Calculated properties

Pt₂PTe₂ in P6₃/mmc by r²SCAN+rVV10 -> exfoliation energy normalised by in-plane area 26.8 meV Å⁻², E_exfol/atom 70 meV/atom, single-layer electronic density of states at the Fermi energy 0.49 per eV per atom, monolayer work function 4.44 eV, layer height h from lowest to highest nucleus 5.68 Å